Calculated properties

Within HSE06, Cu2ZnGeSe2Te2 (Fmm2) (remark: doubtful) is found to have a theoretical smallest direct gap of 0.396 eV.

Be2ZnCdSe4 (I-4) was studied in HSE06, where its theoretical smallest direct gap equals 3.179 eV.

Within sX-LDA, GaAl3Sb4 (P-4m2) is found to have a theoretical smallest direct gap of 1.185 eV.

When unstrained ZnS (4H, P63mc) is measured, the band gap is 3.85 eV. 4H-ZnS (+6.75% [1-100]/[11-20] shear strain) was studied in B3PW91, where its theoretical smallest direct gap equals 3.538 eV.

Within HSE06, CdSb2 (I4_122) ((110) biaxial strain, ε = +0.75%) is found to have a theoretical smallest direct gap of 0.695 eV.

Ca4BiTe2Br (I4/mmm) (pressurized to 0.5 GPa) was studied in r2SCAN, where its theoretical smallest direct gap equals 1.401 eV.

Within RS-DDH, C3BrN (P2_1/m) is found to have a theoretical smallest direct gap of 6.257 eV.

LiAgPbF6 (P312) was studied in DD-r²SCANH+SOC, where its theoretical smallest direct gap equals 4.692 eV.